Computed values

Formula, Space group, System, Theory, Result
Ga2YN3, Immm, -, r²SCAN, softest optical mode frequency at q = 0 (negative if unstable) -272.0 1/cm; average electronic part of the relative permittivity 8.474
ordered Hf0.8Zr0.2Se2, "P-3m1, trigonal", -0.8% biaxial strain in the (0001) plane, r2SCAN+D3(BJ), out-of-plane strain ε⊥ for the (0001) orientation 0.353 %
Sc2Ti2O7, "C2/m, monoclinic", "+1.5% uniaxial strain along [100], other dimensions held", GGA-PBEsol, energy relative to the unstrained structure 2.270 meV/atom; uniaxial stress σ (positive in tension) 3.980 GPa
Ba2SnPbO6, "Fm-3m, cubic", "+2% biaxial strain in the (001) plane, other dimensions held", GGA-PBE, softest optical mode frequency at q = 0 (negative if unstable) -139.2 1/cm